Calculated properties

crystal & space group & theory & remark & result \\
\hline
intermetallic CoRuIr$_{2}$ & #123 & DFT (r2SCAN) & metallic, and in good metals electrons carry most of the heat & B/G 1.61; v$_{l}$ 5.77 km s⁻¹; transverse wave speed c$_{T}$ 3.36 km s⁻¹; average elastic wave velocity v$_{m}$ 3.73 km s⁻¹; Debye temperature θ$_{D}$ 469 K; κ$_{L}$,min 1.2 W m⁻¹ K⁻¹ \\
Sc2NiGeSi & C2/m & DFT (r2SCAN) & - & B$_{0}$ 120 GPa \\
SrLaAgTe$_{3}$ (strontium lanthanum silver telluride) & #62 & r²SCAN+rVV10 & - & minimum silver–tellurium bond distance d$_{min}$ 2.74 angstrom; minimum lanthanum–tellurium bond distance d$_{min}$ 3.26 angstrom; minimum strontium–tellurium bond distance d$_{min}$ 3.38 angstrom \\
KThCu$_{2}$P$_{2}$ (potassium thorium copper phosphide) & #164 & DFT (r2SCAN) & - & wavelength of the reflectance dip 500 nm; reflectance at the dip minimum 31 % \\
Bi$_{2}$MgCrO$_{6}$ (bismuth magnesium chromium oxide) & #2 & r²SCAN+U & - & mass density 8.35 g/cm3 \\
Ba2CeCu2S5 & C2/m & DFT (r2SCAN) & - & elastic shear modulus 30.7 GPa; elastic modulus (E) 77.5 GPa; Poisson ratio 0.26; mass density 4.95 g/cm3; B 53.9 GPa; universal elastic anisotropy index 0.45 \\
C$_{12}$H$_{20}$Cl$_{2}$PdS$_{2}$ & #2 & r²SCAN+rVV10 & - & CBM effective mass 2.80 m₀ \\
Sn$_{2}$Ge$_{2}$O$_{7}$ & #2 & DFT (r2SCAN) & - & mean atoms-in-molecules (AIM) basin volume for Sn 16.2 Å^3; mean atoms-in-molecules (AIM) basin volume for Ge 7.8 Å^3; mean atoms-in-molecules (AIM) basin volume for O 14.6 Å^3 \\
LaNi3Pt2 & Cmmm & DFT (r2SCAN) & - & interband contribution to ε$_{2}$ at 3 eV 13; interband contribution to ε$_{2}$ at 5 eV 6.5 \\
InSbTe$_{2}$ & #160 & r²SCAN+rVV10 & - & N(E$_{F}$) 0.048 per eV per atom \\
Hf$_{2}$Se$_{3}$ (hafnium selenide) & #15 & DFT (r2SCAN) & - & worst-axis resistivity scaling figure of merit ρ$_{0}$ × λ 45.2 ×10⁻¹⁶ Ω m² \\
Ca$_{2}$Rh$_{4}$Ga$_{3}$Ge (calcium rhodium gallium germanide) & #115 & DFT (r2SCAN) & - & modulus of the germanium nuclear quadrupole coupling e²Qq/h 12.7 MHz; Ge NQR frequency ν$_{NQR}$ (highest line) 2.11 MHz \\
Co3O2(BO3) & Pbam & r²SCAN+U & - & elastic stiffness C44 38.6 GPa; elastic stiffness C55 59.9 GPa; elastic stiffness C66 117 GPa \\
Ti$_{6}$BAs$_{2}$ & #189 & DFT (r2SCAN) & - & worst-axis resistivity scaling figure of merit ρ$_{0}$ × λ 75.9 ×10⁻¹⁶ Ω m² \\
Ni$_{8}$RuTe$_{8}$ (nickel ruthenium telluride) & #225 & DFT (r2SCAN) & - & formation enthalpy -0.22 eV per atom \\
Nd3TaO7 & Cmcm & hybrid DFT (HSE06) & 4f levels left out & theoretical band-gap energy 5.13 eV \\
CaMnO3 & Pnma & r²SCAN+U shifted to the HSE06 gap & - & long-wavelength limit of the optical refractive index n$_{∞}$ 2.60; ε$_{inf}$ 6.77; n(589 nm) 2.96; long-wavelength birefringence 0.019; birefringence value (Δn) at λ = 589 nm 0.028; direct absorption onset at α = 1 μm⁻¹ 2.57 eV \\
ScHfPSe & #160 & DFT (r2SCAN) & - & density of states at the Fermi level with spin-orbit coupling 0.19 per eV per atom \\
ThIrSi3 & I4mm & DFT (r2SCAN) & - & B$_{0}$ 147 GPa \\
BaOsF$_{6}$ (barium osmium fluoride) & #148 & DFT (r2SCAN) & - & n-type DOS effective mass 27 m₀; effective conduction band density of states (300 K) 3.5e+21 per cm³; gap to the next-higher conduction band in the same spin channel 0.00 eV; energy offset to the CBM of the other spin channel 2.34 eV; hole effective mass m$_{h}$* 20 m₀; hole density-of-states effective mass 19 m₀ \\
BaMgMnTe$_{3}$ (barium magnesium manganese telluride) & #63 & hybrid DFT (HSE06) & - & theoretical minimum vertical gap between the valence and conduction bands 2.20 eV; theoretical E$_{g}$ (with SOC) 1.85 eV \\
KMnGeF5 & C2/c & r²SCAN+U & - & 3p-projected electron count per K site in the occupied bands 6.0; normalized first moment of the occupied K 3p projected density of states about the VBM -11.71 eV; 3d-projected electron count per Mn site in the occupied bands 5.1; normalized first moment of the occupied Mn 3d projected density of states about the VBM -1.86 eV; 4s-projected electron count per Ge site in the occupied bands 1.7; normalized first moment of the occupied Ge 4s projected density of states about the VBM -4.41 eV \\
HfTi$_{2}$C$_{2}$ (hafnium titanium carbide) & #166 & DFT (r2SCAN) & - & principal EFG component V$_{zz}$ at the Hf site -0.85 ×10²¹ V/m²; η of the EFG at Hf 0.00; modulus of the hafnium nuclear quadrupole coupling e²Qq/h 69.5 MHz; Hf NQR frequency ν$_{NQR}$ (highest line) 14.9 MHz; principal EFG component V$_{zz}$ at the Ti site 1.45 ×10²¹ V/m²; η of the EFG at Ti 0.00 \\
Bi$_{2}$Sb$_{3}$ (bismuth antimonide) & #8 & r²SCAN+rVV10 & - & 6s-projected local density of states at the Fermi level per eV per bismuth atom 0.005; 6p-projected local density of states at the Fermi level per eV per bismuth atom 0.017; 5s-projected local density of states at the Fermi level per eV per antimony atom 0.004; 5p-projected local density of states at the Fermi level per eV per antimony atom 0.029 \\